First-principles data

Compound	System	Functional	Remark	Result
aqueous etching reaction in which HF acts with HCl to split the Si–N bond of Si(NHSiH$_3$)(NH$_2$)$_2$-NH$_2$ (a model cluster for Si3N4)	explicit solvation by 3 extra waters, 1 molar etchant in preassociated form, associative channel	LC-ωPBE-D3(BJ)/SMD//B3LYP-D4	this method missed its lab check	free energy of the pre-reaction complex with respect to the isolated reactants at 25 °C -43.0 kJ/mol; relative Gibbs energy of TS1 (Si-O formation, 25 °C, separated reactants taken as zero) -24.9 kJ/mol; ΔG of the first intermediate (adduct) vs. separated reactants at 25 °C -52.4 kJ/mol; G(INT2, adduct) − G(separated reactants) at 25 °C -57.4 kJ/mol; G(INT3, adduct) − G(separated reactants) at 25 °C -91.7 kJ/mol; ΔG for forming the fourth intermediate, an adduct, from the isolated reactants at 25 °C -94.0 kJ/mol
the aqueous cleavage of the Zn-Se bond of Zn(OH)(H2O)2-SeH (a cluster model of ZnSe) by HBr	3 further explicit waters, etchant at 1 mol/L, its parts already together, a path on which the metal first binds the new group	PBE0-D3(BJ)/SMD//B3LYP-D4	this method missed its lab check; includes the metal's uptake of water; the metal may hold too few waters	free energy of the pre-reaction complex with respect to the isolated reactants at 25 °C -59.8 kJ/mol; relative Gibbs energy of TS1 (Zn-Br formation, 25 °C, separated reactants taken as zero) -44.5 kJ/mol; ΔG(separated reactants → intermediate) at 25 °C, with the bond still intact and a new ligand other than water on the metal -79.5 kJ/mol; Gibbs free energy of TS2 (Zn–Se bond cleavage) relative to the separated reactants at 25 °C -18.9 kJ/mol; product-complex free energy at 25 °C, referenced to the free reactants -26.0 kJ/mol
aqueous etching of the Si–O linkage of the cluster Si(OH)$_3$-OC$_2$H$_5$, a model of deposited SiO$_2$, by OH⁻ anions	associative pathway, 3 additional explicit waters, etchant concentration 1 mol/L	DLPNO-CCSD(T)/CBS//B3LYP-D4 plus ωB97M-V/SMD solvation	this method missed its lab check	free energy of the pre-reaction complex with respect to the isolated reactants at 25 °C -8.2 kJ/mol; relative Gibbs energy of TS1 (Si-O formation, 25 °C, separated reactants taken as zero) 43.3 kJ/mol; Gibbs free energy of the intermediate (adduct) relative to the separated reactants at 25 °C 11.8 kJ/mol; Gibbs free energy of TS2 (Si–O bond cleavage) relative to the separated reactants at 25 °C 38.3 kJ/mol; product-complex free energy at 25 °C, referenced to the free reactants -11.9 kJ/mol
Al–O bond cleavage in AlF$_2$(H$_2$O)-OAl(OH)$_2$(H$_2$O) (a cluster model of Al$_2$O$_3$) by HF together with H$_3$O⁺ in aqueous solution	extra explicit H2O: 3, etchant: 1 mol/L, preassociated, pathway: metal binds incoming ligand first	LC-ωPBE-D3(BJ)/SMD//B3LYP-D4	this method missed its lab check; includes the metal's uptake of water; the metal may hold too few waters; forms with a further bridge, which can be much lower, were left out	free energy of the pre-reaction complex with respect to the isolated reactants at 25 °C -70.0 kJ/mol; relative Gibbs energy of TS1 (Al-F formation, 25 °C, separated reactants taken as zero) -53.2 kJ/mol; ΔG(separated reactants → intermediate) at 25 °C, with the bond still intact and a new ligand other than water on the metal -97.4 kJ/mol; Gibbs free energy of TS2 (Al–O bond cleavage) relative to the separated reactants at 25 °C -56.8 kJ/mol; product-complex free energy at 25 °C, referenced to the free reactants -66.0 kJ/mol
the aqueous cleavage of the Si-Si bond of Si(OH)-Si at a corner of a ten-atom cage cut from silicon and capped with H, as on a (111) face (a cluster model of silicon) by HF with H3O⁺	3 further explicit waters, etchant at 1 mol/L, its parts already together, associative path	PBE0-D3(BJ)/SMD//B3LYP-D4	this method missed its lab check	free energy of the pre-reaction complex with respect to the isolated reactants at 25 °C 14.9 kJ/mol; ΔG at 25 °C from the separated reactants to the first transition state (Si–F bond formation with hydrogen transfer) 89.6 kJ/mol; Gibbs free energy of the intermediate (adduct) relative to the separated reactants at 25 °C 80.3 kJ/mol; Gibbs free energy of TS2 (Si–Si cleavage with 3 H transfers) relative to the separated reactants at 25 °C 115.8 kJ/mol; product-complex free energy at 25 °C, referenced to the free reactants -45.7 kJ/mol
Ge–O bond cleavage in GeCl(OH)$_2$-OGeH$_3$ (a cluster model of GeO$_2$) by HF together with H$_3$O⁺ in aqueous solution	explicit solvation by 3 extra waters, 1 molar etchant in preassociated form, associative channel	PBE0-D3(BJ)/SMD//B3LYP-D4	this method missed its lab check	free energy of the pre-reaction complex with respect to the isolated reactants at 25 °C 16.6 kJ/mol
the aqueous cleavage of the Si-N bond of Si(CH3)(OH)2-NHSiH3 (a cluster model of SiCN) by H3PO4 with H3O⁺	3 further explicit waters, etchant at 1 mol/L, its parts already together, associative path	LC-ωPBE-D3(BJ)/SMD//B3LYP-D4	this method missed its lab check	free energy of the pre-reaction complex with respect to the isolated reactants at 25 °C 4.3 kJ/mol; relative Gibbs energy of TS1 (Si-O formation, 25 °C, separated reactants taken as zero) 40.6 kJ/mol; Gibbs free energy of the intermediate (adduct) relative to the separated reactants at 25 °C 9.3 kJ/mol; product-complex free energy at 25 °C, referenced to the free reactants -54.3 kJ/mol
wet-etch step in which HF in water breaks the Si-Ge bond of the SiGe cluster model SiH$_2$(GeH$_3$)-GeH$_3$	1 explicit waters beyond the reactants, c(etchant) = 1 mol/L, associative	r2SCAN-D4/SMD//B3LYP-D4	this method missed its lab check	free energy of the pre-reaction complex with respect to the isolated reactants at 25 °C 28.2 kJ/mol; Gibbs free energy of the intermediate (adduct) relative to the separated reactants at 25 °C 127.4 kJ/mol; G$_{rel}$ of transition state 2 (H transfer and Si–Ge bond rupture, 25 °C, zero at the isolated reactants) 133.3 kJ/mol
the aqueous cleavage of the Al-P bond of Al(OH)2(H2O)-PH2 (a cluster model of AlP) by water	3 further explicit waters, in pure water, hydrolysis	LC-ωPBE-D3(BJ)/SMD//B3LYP-D4	this method missed its lab check; includes the metal's uptake of water; the metal may hold too few waters	free energy of the pre-reaction complex with respect to the isolated reactants at 25 °C -16.2 kJ/mol; free energy of the activated complex relative to the isolated reactants, Al-P rupture and H transfer, 25 °C 40.8 kJ/mol; product-complex free energy at 25 °C, referenced to the free reactants -82.1 kJ/mol
aqueous cleavage of the Si-H bond of Si(OH)-H on an edge of a ten-atom cage cut from silicon and capped with H, as on a (100) face (a cluster model of silicon) by acid hydrolysis with H3O⁺	direct reaction in 1 M etchant without forming an adduct, 3 extra explicit solvent waters	PBE0-D3(BJ)/SMD//B3LYP-D4	this method missed its lab check; probably too high, as the hydronium must stay beside the bond	free energy of the pre-reaction complex with respect to the isolated reactants at 25 °C 19.4 kJ/mol; G(TS) − ΣG(isolated reactants) at 25 °C for Si–O formation and Si–H scission with H transfer 111.6 kJ/mol; product-complex free energy at 25 °C, referenced to the free reactants -34.0 kJ/mol
oxidation of the Ge-H bond of GeH(SiH$_3$)$_2$-H (SiGe cluster model) by H$_2$O$_2$(aq) with F⁻(aq)	microsolvated by 3 additional waters, 1 M etchant with its components preassociated, oxidation in a single step	ωB97M-V/SMD//B3LYP-D4	this method missed its lab check	free energy of the pre-reaction complex with respect to the isolated reactants at 25 °C 22.9 kJ/mol; product-complex free energy at 25 °C, referenced to the free reactants -328.5 kJ/mol
aqueous cleavage of the Si-O bond of Si(OH)3-OSO2OH (a cluster model of SiO2 in sulfuric acid) by OH⁻ with N(CH3)4⁺	explicit solvation by 3 extra waters, 1 molar etchant in preassociated form, associative channel	PBE0-D3(BJ)/SMD//B3LYP-D4	this method missed its lab check	free energy of the pre-reaction complex with respect to the isolated reactants at 25 °C -142.9 kJ/mol; relative Gibbs energy of TS1 (Si-O formation, 25 °C, separated reactants taken as zero) -97.6 kJ/mol; Gibbs free energy of the intermediate (adduct) relative to the separated reactants at 25 °C -111.4 kJ/mol; product-complex free energy at 25 °C, referenced to the free reactants -153.7 kJ/mol
Si-H oxidation in Si(SiH$_3$)$_2$(OH)-H by H$_2$O$_2$ with HCl in water (Si cluster model)	stepwise oxidation mechanism, with 3 additional explicit waters, etchant as a preformed complex at 1 M	LC-ωPBE-D3(BJ)/SMD//B3LYP-D4	this method missed its lab check	free energy of the pre-reaction complex with respect to the isolated reactants at 25 °C 19.5 kJ/mol; ΔG at 25 °C from the separated reactants to the first transition state (Si–O bond formation with hydrogen transfer) 40.5 kJ/mol; ΔG of the first intermediate (adduct) vs. separated reactants at 25 °C 41.4 kJ/mol; ΔG of TS2 vs. separated reactants (H transfer, 25 °C) 46.1 kJ/mol; G(INT2, adduct) − G(separated reactants) at 25 °C 40.7 kJ/mol; Gibbs energy of the third transition state relative to the separated reactants (H-O forms, Si-H breaks, O-O breaks and 3 H transfers, 25 °C) 118.7 kJ/mol
the aqueous cleavage of the Si-Sb bond of SiF3-SbH2 (a cluster model of antimony-doped silicon) by F⁻	3 further explicit waters, etchant at 1 mol/L, associative path	LC-ωPBE-D3(BJ)/SMD//B3LYP-D4	this method missed its lab check	free energy of the pre-reaction complex with respect to the isolated reactants at 25 °C 35.1 kJ/mol; ΔG of the first intermediate (adduct) vs. separated reactants at 25 °C -13.0 kJ/mol; G$_{rel}$(TS2) at 25 °C (Si–O bond making, isolated reactants = 0) 11.0 kJ/mol; G(INT2, adduct) − G(separated reactants) at 25 °C -0.1 kJ/mol; ΔG(separated reactants → Si-Sb cleavage TS3) at 25 °C 25.4 kJ/mol; free-energy change for forming the third intermediate (cleaved bond, new group at the reaction centre) from the separated reactants at 25 °C 3.6 kJ/mol
the aqueous cleavage of the Si-N bond of Si(OPO(OH)2)(OH)2-NHSiH3 (a cluster model of nitride in phosphoric acid) by HF with HCl	3 further explicit waters, etchant at 1 mol/L, its parts already together, associative path	r2SCAN-D4/SMD//B3LYP-D4	this method missed its lab check	free energy of the pre-reaction complex with respect to the isolated reactants at 25 °C -24.3 kJ/mol; ΔG at 25 °C from the separated reactants to the first transition state (Si–F bond formation with hydrogen transfer) -13.5 kJ/mol; Gibbs free energy of the intermediate (adduct) relative to the separated reactants at 25 °C -61.8 kJ/mol; Gibbs free energy of TS2 (Si–N bond cleavage) relative to the separated reactants at 25 °C -42.4 kJ/mol; product-complex free energy at 25 °C, referenced to the free reactants -93.4 kJ/mol
reaction in which H$_2$O$_2$ in water oxidizes the gallium–arsenic bond of the GaAs model cluster Ga(OH)$_2$(H$_2$O)-AsH$_2$	microsolvated by 6 additional H2O, c(etchant) = 1 mol/L, oxidation in multiple steps	r2SCAN-D4/SMD//B3LYP-D4	this method missed its lab check; includes the metal's uptake of water; the metal may hold too few waters	free energy of the pre-reaction complex with respect to the isolated reactants at 25 °C -21.4 kJ/mol; Gibbs energy of the first transition state relative to the separated reactants (Ga-O forms, Ga-O breaks and 2 H transfers, 25 °C) 18.9 kJ/mol; ΔG(separated reactants → intermediate) at 25 °C, with the bond still intact and a new ligand other than water on the metal -18.6 kJ/mol; ΔG(TS2) vs. separated reactants (As–O forming, Ga–As and O–O breaking, H transfer, 25 °C) 33.3 kJ/mol; product-complex free energy at 25 °C, referenced to the free reactants -323.0 kJ/mol
OH⁻-induced Si–Si cleavage of Si(SiH$_3$)F$_2$-SiH$_3$ in water (cluster model for Si)	associative pathway, 2 additional explicit waters, etchant concentration 1 mol/L	DLPNO-CCSD(T)/CBS//B3LYP-D4 plus ωB97M-V/SMD solvation	this method missed its lab check	free energy of the pre-reaction complex with respect to the isolated reactants at 25 °C 37.0 kJ/mol; ΔG of the first intermediate (adduct) vs. separated reactants at 25 °C -62.2 kJ/mol; G(TS2) − G(separated reactants) for the Si–Si bond-breaking step at 25 °C -21.4 kJ/mol; Gibbs free energy of the second intermediate (bond cleaved, new group on the central atom) relative to the separated reactants at 25 °C -33.7 kJ/mol; ΔG(separated reactants → H-transfer TS3) at 25 °C -31.0 kJ/mol; product-complex free energy at 25 °C, referenced to the free reactants -175.1 kJ/mol
reaction of the F⁻ anion with SiF$_3$–OSiH$_3$ (model compound for SiO$_2$) that cleaves the Si–O linkage in water	no further explicit waters, etchant at 1 mol/L, associative path	ωB97M-V/C-PCM//B3LYP-D4	this method missed its lab check; with so few waters the separated reactants lie too high, so the etchant seems too reactive	free energy of the pre-reaction complex with respect to the isolated reactants at 25 °C 17.4 kJ/mol; Gibbs free energy of the intermediate (adduct) relative to the separated reactants at 25 °C -113.4 kJ/mol; product-complex free energy at 25 °C, referenced to the free reactants 53.4 kJ/mol
aqueous oxidation of the Ge-Si bond of Ge(OH)-Si at a corner of a ten-atom cage cut from silicon and capped with H, as on a (111) face, with Si elsewhere (a cluster model of SiGe) by H2O2	microsolvated by 3 additional H2O, c(etchant) = 1 mol/L, oxidation in multiple steps	LC-ωPBE-D3(BJ)/SMD//B3LYP-D4	this method missed its lab check	free energy of the pre-reaction complex with respect to the isolated reactants at 25 °C 18.0 kJ/mol; first transition-state Gibbs energy referenced to infinitely separated reactants (silicon–oxygen bond formation and 3 hydrogen transfers, 25 °C) 83.5 kJ/mol; Gibbs free energy of the first intermediate (bond intact) relative to the separated reactants at 25 °C 82.4 kJ/mol; Gibbs free energy of TS2 (Ge–Si bond cleavage) relative to the separated reactants at 25 °C 108.3 kJ/mol; free-energy change at 25 °C from the separated reactants to the second intermediate (in which the bond is broken and the site left vacant) 83.1 kJ/mol; Gibbs energy of the third transition state relative to the separated reactants (Ge-O forms, O-O breaks and 2 H transfers, 25 °C) 121.3 kJ/mol
Zr-O bond-breaking step in wet etching of ZrO$_2$ (modeled by the Zr(OH)$_3$-OZr(OH)$_3$ cluster) by liquid water	neat H₂O, hydrolytic route, 3 added explicit H₂O	PBE0-D3(BJ)/SMD//B3LYP-D4	this method missed its lab check; includes the metal's uptake of water; the metal may hold too few waters; forms with a further bridge, which can be much lower, were left out	free energy of the pre-reaction complex with respect to the isolated reactants at 25 °C -58.5 kJ/mol; activation free energy ΔG‡ for breaking the Zr-O bond at 25 °C (referenced to infinitely separated reactants) -12.7 kJ/mol; product-complex free energy at 25 °C, referenced to the free reactants -25.6 kJ/mol
the aqueous cleavage of the Sn-N bond of Sn(OH)3-NHSn(OH)3 (a cluster model of the oxidised surface of a nitride of Sn) by OH⁻	3 further explicit waters, etchant at 1 mol/L, hydrolysis	ωB97M-V/C-PCM//B3LYP-D4	this method missed its lab check; includes the metal's uptake of water; the metal may hold too few waters; forms with a further bridge, which can be much lower, were left out	free energy of the pre-reaction complex with respect to the isolated reactants at 25 °C -169.4 kJ/mol; activation free energy ΔG‡ for breaking the Sn-N bond at 25 °C (referenced to infinitely separated reactants) -109.5 kJ/mol; product-complex free energy at 25 °C, referenced to the free reactants -171.1 kJ/mol
the aqueous cleavage of the Si-Si bond of SiH(SiH3)2-SiH3 (a cluster model of silicon) by water	1 further explicit water, in pure water, direct path with no adduct	DLPNO-CCSD(T)/CBS//B3LYP-D4 plus ωB97M-V/SMD solvation	this method missed its lab check	free energy of the pre-reaction complex with respect to the isolated reactants at 25 °C 21.1 kJ/mol; product-complex free energy at 25 °C, referenced to the free reactants -22.2 kJ/mol
wet-etch step in which H$_3$PO$_4$ in water breaks the Si-O bond of the SiO$_2$ cluster model Si(OH)F$_2$-OSiH$_3$	associative pathway, 6 additional explicit waters, etchant concentration 1 mol/L	ωB97M-V/SMD//B3LYP-D4	this method missed its lab check	free energy of the pre-reaction complex with respect to the isolated reactants at 25 °C 15.8 kJ/mol; relative Gibbs energy of TS1 (Si-O formation, 25 °C, separated reactants taken as zero) 26.6 kJ/mol; ΔG of the first intermediate (adduct) vs. separated reactants at 25 °C 22.5 kJ/mol; G(INT2, adduct) − G(separated reactants) at 25 °C 57.3 kJ/mol; product-complex free energy at 25 °C, referenced to the free reactants 36.5 kJ/mol